Formula	Space group	Method	Colour parameter L*	a* (CIELAB colour)	CIELAB b* (+ yellow, − blue)	C* value in CIELAB color space
NiSc₃B₇	Cmcm	DFT-r2SCAN	70	-1	1	2
Pt₉ZrY₂	P4/mmm	DFT-r2SCAN	82	-2	-3	4
Zn₅Au₂Pd₂	P-1	DFT-r2SCAN	84	5	12	13
Rh₄CaB	P6/mmm	DFT-r2SCAN	82	2	0.00	2
CaRhBi2	P4/nmm	r²SCAN+rVV10	84	-3	15	15
SnPt₂Sc₂	P4/mbm	DFT-r2SCAN	80	1	6	6
MgRhIr2B	P4/mmm	DFT-r2SCAN	79	-2	0.00	2
Al₃Ag₄MgCa₂	P-4m2	DFT-r2SCAN	90	-3	10	10
In₃AuPt₂La₃	P-62m	DFT-r2SCAN	78	0.00	4	4
Ti₂CSb	R-3m	DFT-r2SCAN	78	-3	15	15
InSb2Te	P4/mmm	r²SCAN+rVV10	87	4	-2	4
CuPd₁₂Mg₃	P4/mmm	DFT-r2SCAN	82	3	0.00	3
Zn₅SrBa₄	P4/mmm	DFT-r2SCAN	82	-2	-5	6
NiPTe	Pmn2₁	DFT-r2SCAN	79	1	0.00	1
PdNi₂S₄	Fd-3m	DFT-r2SCAN	79	-1	14	14
RhZr₂Y	P4mm	DFT-r2SCAN	80	3	5	6